First-principles data

Crystal	Symmetry	Case	Theory	Remark	Ionisation energy [eV]
CuB2C8N8	C2/m	sheet, 1 layer	HSEsol	-	10.7
SbAlTe3	P-1	(100) surface, 8.1 Å film	r2SCAN	-	5.5
rhombohedral Rb4KH5	R-3m, no. 166	(11-20) slab, film thickness 4.1 Å	HISS	-	4.3
monoclinic Tl2ReCl2Br4	C2/m, no. 12	(001) slab, film thickness 17.7 Å	HLE16	not the ground state	7.9
tetragonal Cd2Zn3Se5	I-4m2, no. 119	(100) slab, film thickness 6.1 Å	r2SCAN	-	5.8
orthorhombic BaSe3	Cmcm, no. 63	(001) slab, film thickness 11.7 Å	PBEsol	-	4.5
rhombohedral Ga2SeS	R3m, no. 160	atomically thin sheet, thickness 1 layer	vdW-DF-C09	doubtful	5.9
monoclinic SnBiSbTe4	P2/m, no. 10	atomically thin sheet, 2 layers thick	LAK	-	4.7
monoclinic AsSeCl	P21/m, no. 11	atomically thin sheet, 2 layers thick	MS2	-	6.1
monoclinic AuTlBr4	C2/m, no. 12	atomically thin sheet, thickness 1 layer	r2SCAN	-	6.8
monoclinic CaAg2ZnF8	C2/m, no. 12	(010) slab, film thickness 6.9 Å	LDA	-	8.0
orthorhombic MgHgTe2	Pmn21, no. 31	(100) slab, film thickness 9.2 Å	PBEsol	-	5.4
tetragonal AgZn2BO4	I-42m, no. 121	(100) slab, film thickness 11.8 Å	PBEsol	-	6.5
tetragonal Ti2GeO6	P42/mnm, no. 136	(001) slab, film thickness 8.8 Å	r2SCAN	-	6.7
triclinic LaSeO3F	P-1, no. 2	(010) slab, film thickness 13.4 Å	LDA	-	5.6
monoclinic SnSe5	C2/m, no. 12	atomically thin sheet, thickness 1 layer	r2SCAN	-	6.0
trigonal Al2WO6	P-31m, no. 162	(11-20) slab, film thickness 7.2 Å	LDA	doubtful: the cell's symmetry or starting geometry may have kept it from a lower structure	7.4
Sb2Se3	-	atomically thin sheet	HSE06@PBE	-	5.4
rhombohedral CaZrP2	R3m, no. 160	(11-20) slab, film thickness 3.8 Å	HSE06	-	4.8
rhombohedral CrAlF6	R-3, no. 148	(11-20) slab, film thickness 5.0 Å	r2SCAN	-	8.4
rhombohedral In2Te3	R-3c, no. 167	(10-11) slab, film thickness 6.1 Å	r2SCAN	-	5.5
CsLaTe2	R-3m	(11-20) surface, 14.1 Å film	HSEsol	-	4.6
tetragonal BaMgBiH	P4/nmm, no. 129	(100) slab, film thickness 9.4 Å	PBEsol	-	3.4
monoclinic MgHg2SeTe2	Cm, no. 8	(010) slab, film thickness 6.8 Å	PBEsol	-	5.3